r²SCAN gives Ti2TaC in C2/m a crystallographic density D_x of 8.27 g cm⁻³, a formation energy ΔE_cp relative to the most competing phases of 45 meV atom⁻¹, an atomization energy per atom of 6.76 eV/atom and a DOS(E_F) of 0.83 per eV per atom. r²SCAN predicts that YRhZnSi in Pmmm has a magnetic moment per atom of 0.00 μB/atom. r2SCAN+rVV10 gives HfTiSbSe6 in C2/m a crystallographic density D_x of 5.94 g cm⁻³, a formation energy ΔE_cp relative to the most competing phases of 48 meV atom⁻¹, an atomization energy per atom of 4.39 eV/atom and a DOS(E_F) of 0.11 per eV per atom. PBEsol+DMFT at 600 K with a fixed double counting, paramagnetic predicts that Li2Sc4HfV2N8 in P3m1 (double counting: fixed, bands: pbesol, kelvin: 600) has a DMFT gap in the paramagnetic phase of 0.0 eV, a m*/m_band (DMFT) of 1.96, a DMFT-calculated electronic heat capacity coefficient per f.u. of 23.7 mJ/(mol K²), a maximum persistent local magnetic moment along one axis in the paramagnetic state (DMFT) of 0.88 μB and a largest equal-time local moment ⟨m_z²⟩^(1/2) from dynamical mean-field theory (DMFT) of 1.92 μB. r2SCAN+rVV10 gives Br3F5 in Cm a rigidity modulus of 9 GPa and an elastic modulus of 24 GPa. DD-r2SCANH with spin-orbit coupling predicts that ZnAl2S4 in P21 has an offset of the lowest direct gap above the band gap computed with DD-r²SCANH of 0.05 eV. r2SCAN+U predicts that Cu3Al2CrO6 in C2/m has a magnetic moment per atom of 0.00 μB/atom. r2SCAN+U gives FeScMoO4 in Imma a maximum atomic magnetic moment μ_max of 3.37 μB, a μ_0M_s of 0.00 T and a FM stabilisation energy against the most favourable competing order of -107.4 meV per magnetic atom. r²SCAN gives ordered MnSn0.5Ge0.5 in P21/m a calculated E_g of 0.00 eV. r²SCAN gives Al2RuO6 in P42/mnm a magnetic moment per atom of 0.22 μB/atom. r²SCAN predicts that CaCo3C in Pm-3m has a volume of 12.0 Å³/atom. r2SCAN+U+rVV10 gives YBiCoO6 in P-1 a maximum atomic magnetic moment μ_max of 1.07 μB, a μ_0M_s of 0.00 T and a FM stabilisation energy against the most favourable competing order of -16 meV per magnetic atom. r²SCAN predicts that Zr2IrSn in C2/m has a magnetic moment per atom of 0.00 μB/atom. r²SCAN predicts that MnScN2 in P-3m1 has a volume of 9.9 Å³/atom. r2SCAN+U predicts that CuFeSc2O5 in P-6m2 has a magnetic moment per atom of 0.00 μB/atom. r²SCAN gives HfMn3Co3Ni in R-3m a magnetic moment per atom of 1.77 μB/atom. r²SCAN gives Li2MgO2 in I-42d a crystallographic density D_x of 2.27 g cm⁻³ and an atomization energy per atom of 4.31 eV/atom. r²SCAN predicts that HfAl3Si in Cmcm has a crystallographic density D_x of 5.75 g cm⁻³, a formation energy ΔE_cp relative to the most competing phases of 104 meV atom⁻¹, an atomization energy per atom of 4.61 eV/atom and a DOS(E_F) of 0.46 per eV per atom. a photovoltaic cell's simulation (drift-diffusion, with HSE06's gap and AMSET on r2SCAN's bands) predicts that 2H-tungsten telluride in P63/mmc has a PCE under a 520 nm laser of 20.2 %, a fill factor (FF) under a 520 nm laser of 77 %, a short-circuit current per unit incident power under 520 nm laser illumination of 419 mA/W and a V_oc under 520 nm laser irradiation of 0.63 V. r2SCAN+rVV10 gives ZrSnS4 in P2/c a magnetic moment per atom of 0.00 μB/atom. a test of r2SCAN+U's magnetic order (no splitting calculated) predicts that FeGeVO5 in C2/c (remark: not an altermagnet) has a HSE06-calculated average altermagnetic (AM) splitting of opposite-spin bands of 0.000 eV. r²SCAN predicts that Zr6AlGe in Cm (remark: the magnetic order is undecided) has a maximum atomic magnetic moment μ_max of 0.31 μB, a μ_0M_s of 0.01 T and a FM stabilisation energy against the most favourable competing order of 0.0 meV per magnetic atom. r²SCAN predicts that the (10-10) surface plane of WAlCN in P63mc has a surface energy of 2.86 J m-2. r²SCAN gives HfAlC in P3 a crystallographic density D_x of 8.63 g cm⁻³, a formation energy ΔE_cp relative to the most competing phases of 41 meV atom⁻¹, an atomization energy per atom of 6.56 eV/atom and a DOS(E_F) of 0.11 per eV per atom.